DFT results

Task: estimate the r²SCAN result for Zr2AlN in R-3m, No. 166.
Answer: elastic constant C13 93.15 GPa, elastic constant C33 234.8 GPa, elastic constant C44 84.43 GPa, Poisson's ratio ν_H in the Hill approximation 0.254, polycrystalline longitudinal elastic wave velocity v_l 6.762 km/s and polycrystalline transverse sound velocity 3.881 km/s

Task: estimate the LDA result for cubic ZrC ((110)-plane biaxial strain: -3%) (remark: without LO-TO splitting).
Answer: highest-frequency Γ mode without LO–TO splitting 557 cm⁻¹
When unstrained ZrC (Fm-3m) is measured, the zone-centre TO phonon is 434 cm⁻¹ (zone-centre optical mode, TO and LO not distinguished).

Q: What does r²SCAN give for Ti5Cu in Cmmm, No. 65?
A: The V/N is 16.2 Å³ per atom.

Task: estimate the SCAN result for YAl2B2N5 in Imm2, No. 44.
Answer: calculated band gap 1.22 eV